First-principles data

triclinic BaCuP2O7 (P-1, triclinic) / HSE (remark: doubtful) / calculated largest energy gap near the Fermi level 3.988 eV
monoclinic ZrTeSe4 (C2/m, monoclinic), neutral Te vacancy defect (VTe), 36-atom host supercell / HSE06+D3(BJ) (remark: doubtful: the cell, or its vacuum, may be too small for this result) / calculated largest energy gap near the Fermi level 1.104 eV / calculated energy separation between the highest filled and lowest empty states 1.104 eV